First-principles data

Calculations on Ta$_2$Nb$_6$Mo (P$\bar{1}$, no. 2) with r²SCAN yield a width of the hyperbolic frequency range of 0.00 eV and a mean imaginary dielectric constant ε₂ due to interband transitions at wavelengths of 800 to 2500 nm of 21. With r2SCAN+rVV10, we obtain for Sr2AuTe (No. 63) a width of the hyperbolic frequency range of 0.74 eV and a mean imaginary dielectric constant ε₂ due to interband transitions at wavelengths of 800 to 2500 nm of 2.7. With r²SCAN, we obtain for CaZn$_{10}$Ga$_2$ (Fmmm, no. 69) a width of the hyperbolic frequency range of 0.00 eV and a mean imaginary dielectric constant ε₂ due to interband transitions at wavelengths of 800 to 2500 nm of 81. With r²SCAN, we obtain for Sc5Mg2Ni2Cu (P4/mbm) a width of the hyperbolic frequency range of 0.00 eV and a mean imaginary dielectric constant ε₂ due to interband transitions at wavelengths of 800 to 2500 nm of 40. With r²SCAN, we obtain for BaNi$_2$Zn (Pmma, no. 51) a width of the hyperbolic frequency range of 0.00 eV and a mean imaginary dielectric constant ε₂ due to interband transitions at wavelengths of 800 to 2500 nm of 25. With r²SCAN, we obtain for LaPd$_4$Ga$_8$ (I4/mmm, no. 139) a width of the hyperbolic frequency range of 0.00 eV and a mean imaginary dielectric constant ε₂ due to interband transitions at wavelengths of 800 to 2500 nm of 40. With r2SCAN+rVV10, we obtain for SrCaPdZn (R3m, no. 160) a width of the hyperbolic frequency range of 0.00 eV and a mean imaginary dielectric constant ε₂ due to interband transitions at wavelengths of 800 to 2500 nm of 26. Calculations on Y$_3$Rh$_4$In (P4/mmm, no. 123) with r²SCAN yield a width of the hyperbolic frequency range of 0.00 eV and a mean imaginary dielectric constant ε₂ due to interband transitions at wavelengths of 800 to 2500 nm of 36. Calculations on SrPt2GaGe (P4/nmm) with r²SCAN yield a width of the hyperbolic frequency range of 0.00 eV and a mean imaginary dielectric constant ε₂ due to interband transitions at wavelengths of 800 to 2500 nm of 35. Calculations on ordered ScGa$_{2.5}$Al$_{0.5}$ (Pbam, no. 55) with r²SCAN yield a width of the hyperbolic frequency range of 0.00 eV and a mean imaginary dielectric constant ε₂ due to interband transitions at wavelengths of 800 to 2500 nm of 21. Calculations on Ca2MgSn5 (Pbam) with r²SCAN yield a width of the hyperbolic frequency range of 0.00 eV and a mean imaginary dielectric constant ε₂ due to interband transitions at wavelengths of 800 to 2500 nm of 73. Calculations on DyMgAg (P-62m) with r²SCAN yield a width of the hyperbolic frequency range of 0.00 eV and a mean imaginary dielectric constant ε₂ due to interband transitions at wavelengths of 800 to 2500 nm of 40. Calculations on CuAl (P21/m) with r²SCAN yield a width of the hyperbolic frequency range of 0.00 eV and a mean imaginary dielectric constant ε₂ due to interband transitions at wavelengths of 800 to 2500 nm of 39. Calculations on D019 YMg$_3$ with r²SCAN yield a width of the hyperbolic frequency range of 0.00 eV and a mean imaginary dielectric constant ε₂ due to interband transitions at wavelengths of 800 to 2500 nm of 40. Calculations on LaMg$_4$In$_{15}$ (P4/mmm, no. 123) with r²SCAN yield a width of the hyperbolic frequency range of 0.00 eV and a mean imaginary dielectric constant ε₂ due to interband transitions at wavelengths of 800 to 2500 nm of 92. Calculations on Mg$_2$NiPd (P4/mmm, no. 123) with r²SCAN yield a width of the hyperbolic frequency range of 0.00 eV and a mean imaginary dielectric constant ε₂ due to interband transitions at wavelengths of 800 to 2500 nm of 24. With r²SCAN, we obtain for Sr$_2$Cu$_3$AuAl$_4$ (P$\bar{4}$m2, no. 115) a width of the hyperbolic frequency range of 0.00 eV and a mean imaginary dielectric constant ε₂ due to interband transitions at wavelengths of 800 to 2500 nm of 35. Calculations on Ba2SrZn3 (P4/mmm) with r²SCAN yield a width of the hyperbolic frequency range of 0.00 eV and a mean imaginary dielectric constant ε₂ due to interband transitions at wavelengths of 800 to 2500 nm of 27. With r²SCAN, we obtain for Mg4NiPd2 (R-3m) a width of the hyperbolic frequency range of 0.00 eV and a mean imaginary dielectric constant ε₂ due to interband transitions at wavelengths of 800 to 2500 nm of 34. Calculations on MgHfTa (Cmme) with r²SCAN yield a width of the hyperbolic frequency range of 0.00 eV and a mean imaginary dielectric constant ε₂ due to interband transitions at wavelengths of 800 to 2500 nm of 49. With r²SCAN, we obtain for Pd$_7$InBi$_2$As$_2$ (C2/m, no. 12) a width of the hyperbolic frequency range of 0.00 eV and a mean imaginary dielectric constant ε₂ due to interband transitions at wavelengths of 800 to 2500 nm of 51. With r²SCAN, we obtain for Y$_2$MnRu$_3$ (R$\bar{3}$m, no. 166) a width of the hyperbolic frequency range of 0.00 eV and a mean imaginary dielectric constant ε₂ due to interband transitions at wavelengths of 800 to 2500 nm of 55. Calculations on AuZn$_2$ (Cmcm, no. 63) with r²SCAN yield a width of the hyperbolic frequency range of 0.00 eV and a mean imaginary dielectric constant ε₂ due to interband transitions at wavelengths of 800 to 2500 nm of 29. Calculations on IrCuGa$_2$ (Cmme, no. 67) with r²SCAN yield a width of the hyperbolic frequency range of 0.00 eV and a mean imaginary dielectric constant ε₂ due to interband transitions at wavelengths of 800 to 2500 nm of 13. With r2SCAN+U, we obtain for Ba$_3$Ti$_2$O$_6$ (I4/mmm, no. 139) a width of the hyperbolic frequency range of 0.43 eV and a mean imaginary dielectric constant ε₂ due to interband transitions at wavelengths of 800 to 2500 nm of 3.2. Calculations on La$_3$Cu$_4$P$_4$O$_2$ (I4/mmm, no. 139) with r²SCAN yield a width of the hyperbolic frequency range of 0.61 eV and a mean imaginary dielectric constant ε₂ due to interband transitions at wavelengths of 800 to 2500 nm of 7.2. With r²SCAN, we obtain for Sr$_2$Ir$_2$ZnGa (Ibam, no. 72) a width of the hyperbolic frequency range of 0.00 eV and a mean imaginary dielectric constant ε₂ due to interband transitions at wavelengths of 800 to 2500 nm of 30. With r²SCAN, we obtain for Nb10Ge6B (P-31m) a width of the hyperbolic frequency range of 0.00 eV and a mean imaginary dielectric constant ε₂ due to interband transitions at wavelengths of 800 to 2500 nm of 43. With r²SCAN, we obtain for SrY$_2$Ag$_3$ (P4/mmm, no. 123) a width of the hyperbolic frequency range of 0.00 eV and a mean imaginary dielectric constant ε₂ due to interband transitions at wavelengths of 800 to 2500 nm of 24. With r²SCAN, we obtain for Ca$_8$Pt$_2$Bi (C2/m, no. 12) a width of the hyperbolic frequency range of 0.00 eV and a mean imaginary dielectric constant ε₂ due to interband transitions at wavelengths of 800 to 2500 nm of 29. Calculations on Ca2AgIn5 (Cmcm) with r²SCAN yield a width of the hyperbolic frequency range of 0.00 eV and a mean imaginary dielectric constant ε₂ due to interband transitions at wavelengths of 800 to 2500 nm of 43. Calculations on EuGe$_2$ (Cmmm, no. 65) with r²SCAN yield a width of the hyperbolic frequency range of 0.00 eV and a mean imaginary dielectric constant ε₂ due to interband transitions at wavelengths of 800 to 2500 nm of 46.